First-principles data

tetragonal Y4Ag3Zn (space group P4/mmm), Sn_{Zn} defect, site fraction 1/4 / PBEsol (remark: doubtful) / substitutional energy: -0.81 eV
monoclinic Mg5Zn3O8 (space group P2/m), Ag_{Mg} defect (site 3 of 3), site fraction 1/10 / r2SCAN-L (remark: doubtful: it includes the strain energy of another functional's geometry) / substitutional energy: 6.48 eV
hexagonal MoN (space group P63/mmc), Rh_{Mo} defect (site 1 of 2), site fraction 1/16 / PBEsol / substitutional energy: 2.13 eV
InBP2 (space group P3m1), Fe substituting for In (site 1 of 2), 1 in 8 / HSE06 / substitutional energy: -0.48 eV